With r2SCAN, we obtain for NaCu$_{2}$PSeS$_{3}$ (Cm) an energy of formation of -0.56 eV/atom.
Calculations on Ga$_{2}$Al$_{2}$PBi$_{3}$ (Amm2) with r2SCAN yield an energy of formation of -0.08 eV/atom.
Calculations on TaRh2 (Cmcm) with PBEsol yield an energy of formation of -0.47 eV/atom.
With SevenNet-0 (machine-learned potential), we obtain for Ti$_{2}$TaMo$_{3}$ (P2/m) an energy of formation of -0.24 eV/atom.